Calculated properties

We ran r2SCAN on the (010) facet of CuBSeS (space group Cc) (top layer S, then B) and found that its outward displacement of the outermost S atoms relative to the slab centre is 0.29 Å.
When the (11-20) facet of ordered MgTe0.8Se0.2 (space group P3m1) (top layer Mg5Te4Se, then Mg5Te4Se) is calculated with r2SCAN+rVV10, the outward displacement of the outermost Se atoms relative to the slab centre is -0.37 Å.
We ran r2SCAN on the (22-1) facet of LiTa3O8 (space group C2/c) (top layer O, then O, 2 O, O, O and LiTa3) and found that its outward displacement of the outermost O atoms relative to the slab centre is -0.09 Å.
When the (100) facet of Y3C4 (space group P4/mnc) (top layer Y (out of Y3C3), then Y2C (out of Y3C3), YC2 (out of Y3C3), 2 C, Y2C3 (out of Y3C3) and Y3C4) is calculated with r2SCAN, the outward displacement of the outermost Y atoms relative to the slab centre is -0.19 Å.
We ran r2SCAN on the (021) facet of B33 TiNi (top layer Ni, then Ti) and found that its outward displacement of the outermost Ni atoms relative to the slab centre is -0.10 Å.
When the (001) facet of Ti5Ge4 (space group Pnma) (top layer 2 Ti, then 2 Ti and Ge) is calculated with r2SCAN, the outward displacement of the outermost Ti atoms relative to the slab centre is -0.41 Å.
When the (010) facet of Tb2CuGe4O12 (space group P-1) (top layer O, then Ge, O and O) is calculated with r2SCAN, the outward displacement of the outermost O atoms relative to the slab centre is -0.03 Å.
We ran r2SCAN on the (110) facet of podlesnoite (BaCa2(CO3)2F2) (top layer a half layer of Ba, then 2 O) and found that its outward displacement of the outermost Ba atoms relative to the slab centre is -0.28 Å.